First-principles data

EAM (force field) gives the Zr-Ni-Ag compound ZrNi4Ag in F-43m (-1.2% isotropic strain within the (001) plane) a volume of 13.1 Å³ per atom. PET-OMat-S (machine-learned potential) predicts that ZrSrSO6 in P312 (shear strain of +2.4% between the [11-20] and [0001] directions) has an elastic strain energy of 0.874 meV atom⁻¹ and a shearing stress (τ) of 0.882 GPa. DFT-LDA predicts that SnCsF2Br in Cm has a calculated E_g (direct) of 2.855 eV. DFT (PBEsol) gives CdSn2O5 (cadmium tin oxide) in Cmcm a bulk modulus of 144 GPa. DFT (r2SCAN) gives TiBa2GeO6 in Fm-3m (in the unit cell of Sr2TiGeO6) a calculated E_g (direct) of 3.358 eV. r2SCAN+D3(BJ) predicts that Hf2Lu2O5Se2 in I4/mmm (remark: without LO-TO splitting) has a highest Γ-point phonon frequency of 865 1/cm. PET-OMAD-S (machine-learned potential) gives the Y-Au compound YAu4 in I4/mmm a volume of 19.6 Å³ per atom. DFT (r2SCAN) predicts that ordered AgZn0.5Cd0.5 in I-4m2 (remark: doubtful) has a ρλ along the c-axis of 12.92 10⁻¹⁶ Ω m². DFT (PBEsol) gives MgCd2ZnS4 in P3m1 a stiffness matrix element C13 of 45.00 GPa, a stiffness matrix element C33 of 107.0 GPa, a stiffness matrix element C44 of 16.74 GPa, a Hill-averaged Poisson ratio of 0.358, an aggregate compressional wave velocity V_P of 4.696 km/s and a transverse wave speed c_T in a polycrystalline solid of 2.207 km/s. r2SCAN+SOC gives the Fe-Ir compound FeIr5 in Cmmm ([100] axis strained uniaxially by +2.4%) a density of electronic states g(E) within roughly 0.4 eV on either side of the Fermi level of 0.919 states/eV per atom, a largest on-site spin moment of 3.205 μB and a maximum absolute local orbital moment of 0.080 μB. r2SCAN+rVV10 predicts that MoVTe4 (molybdenum vanadium telluride) in P-6m2 (uniaxial strain ∥ [1-100]: -4.5%, transverse dimensions constant) has a net spin moment of 0.17 μ_B/atom. DFT (PBEsol) gives ordered Ga0.5Al0.5P0.5Sb0.5 in P3m1 a G_H of 36.79 GPa, an E_VRH of 93.12 GPa, a stiffness matrix element C11 of 122.0 GPa, a stiffness matrix element C12 of 43.93 GPa and a stiffness matrix element C13 of 31.04 GPa. DFT (PBEsol) predicts that K2SnMg2Te4 (potassium tin magnesium telluride) in C2/m (remark: doubtful) has a hole effective mass m_h* harmonically averaged over directions of 0.542 mₑ. DFT-LDA gives ZrTiN2 in P-3m1 a calculated band gap of 0.00 eV. DFT-LDA predicts that CuCd2GaS4 (copper cadmium gallium sulfide) in I-4 has a calculated E_g (direct) of 0.650 eV. DFT-LDA predicts that the Y-Ni-Ga compound YNi4Ga in Cmmm has a formation energy of -0.54 eV/atom. PET-OMat-S (machine-learned potential) gives Hf2TaVC4 (hafnium tantalum vanadium carbide) in Cmmm (remark: without LO-TO splitting) a highest Γ-point phonon frequency of 760 1/cm. SevenNet-l3i5 (machine-learned potential) predicts that WGe (tungsten germanide) in P2_13 ([111] axis strained uniaxially by -4.5%) has an elastic strain energy of 15.21 meV atom⁻¹ and a uniaxial stress (+ tensile, − compressive) of -6.759 GPa. DFT (PBEsol) predicts that ScTiS in P4/nmm has a ħω_p,c of 2.950 eV, a mean ρ_0 × λ over crystal directions of 13.39 10⁻¹⁶ Ω m², a (ρλ)_ab of 12.26 10⁻¹⁶ Ω m², a ρλ along the c-axis of 16.42 10⁻¹⁶ Ω m² and a Hill-averaged Poisson ratio of 0.274. DFT (r2SCAN) predicts that Y5AlN6 (yttrium aluminum nitride) in Cmmm (in the unit cell of Sc5AlN6) has a min. optical phonon freq. at Γ (imag. as negative) of -295.8 1/cm. PET-OMat-S (machine-learned potential) predicts that LaPtSb (lanthanum platinum antimonide) in F-43m has a G_H of 30.55 GPa, an E_VRH of 81.99 GPa, a stiffness matrix element C11 of 149.2 GPa, a stiffness matrix element C12 of 54.94 GPa, a stiffness matrix element C44 of 22.71 GPa and a Hill-averaged Poisson ratio of 0.342. DFT (PBEsol) predicts that the Hf-Rh-In compound Hf4RhIn in P4/mmm has a formation energy of -0.40 eV/atom. DFT (PBEsol) predicts that the Ba-Rh-Zn compound BaRhZn2 in R-3m has a stiffness matrix element C33 of 86.78 GPa, a stiffness matrix element C44 of 9.73 GPa, a Hill-averaged Poisson ratio of 0.379, an aggregate compressional wave velocity V_P of 3.483 km/s, a transverse wave speed c_T in a polycrystalline solid of 1.538 km/s and a Debye temperature (elastic) of 182.5 K. DFT-LDA predicts that HgTl2PbCl4 (mercury thallium lead chloride) in C2/m has a hole effective mass m_h* harmonically averaged over directions of 0.405 mₑ. TASK predicts that ordered Mg0.25Cd0.75S0.75Se0.25 in P3m1 (+2.4% equibiaxial strain in (0001), other strain components zero) has a calculated band gap of 2.56 eV. optB86b-vdW gives the Co-Ni compound CoNi8 in I4/mmm (remark: doubtful: it includes the strain energy of another functional's geometry) a formation energy of -0.01 eV/atom. In the lab, Ga2O3 (C2/m) shows a formation enthalpy of -1080 kJ/mol (298 K). hybrid DFT (HSE06) predicts that α-gallium(III) oxide in R-3c has a formation energy of -1.93 eV/atom. PET-MAD-S 1.6+D3(BJ) (machine-learned potential) gives BaCu2GeSe4 in I222 (-0.75% biaxial strain in the (001) plane) a volume of 25.0 Å³ per atom. hybrid DFT (HSE06) predicts that RbYSe2 (rubidium yttrium selenide) in R3m (in the unit cell of KYSe2) has a calculated E_g (direct) of 3.746 eV. BEEF-vdW gives the Mg-Lu-Zn compound MgLuZn in P-62m a density of electronic states g(E) within roughly 0.2 eV on either side of the Fermi level of 0.662 states/eV per atom. DFT (r2SCAN) gives the Y-Pd-Ag compound Y3PdAg2 in P-3m1 (in the unit cell of Y3PdZn2) a min. optical phonon freq. at Γ (imag. as negative) of 46.45 1/cm. DFT (r2SCAN) gives HfNb2Mo3 in Cmmm (on the lattice of TaNb2Mo3) an electron-phonon coupling strength λ of 0.665 and an electronic MFP λ_e (T = 300 K) of 6.550 nm.